Compound, Space group, Method, Remark, ΔHf [eV/atom]
CuBO2, I-42d, r2SCAN, -, -1.60
In3Al3P5Bi, P3m1, r2SCAN, -, -0.38
BeLi2Br4, "I-42m, tetragonal", TM, -, -1.48
K4AuCl3, Pm-3m, PET-MAD-S 1.6 (machine-learned potential), -, -1.73
Tl2SeSO5, P1, r2SCAN+rVV10, -, -1.03
In2SnS, "R-3m, rhombohedral", r2SCAN+SOC, -, -0.21
AgHg2InSeS3, Cm, HSE06, -, -0.39
Cd2Hg2SSe3, "P3m1, trigonal", LDA, doubtful: it includes the strain energy of another functional's geometry, -0.36